Simulation summary

SrCa2F (Fd-3m) was studied in r²SCAN+rVV10, where its G-modulus equals 15.0 GPa, its E-modulus equals 37.7 GPa, its negative ratio of transverse to axial strain equals 0.26, its theoretical density equals 2.13 g/cm³, its bulk modulus under hydrostatic loading equals 25.9 GPa and its universal anisotropy index A^U equals 0.05.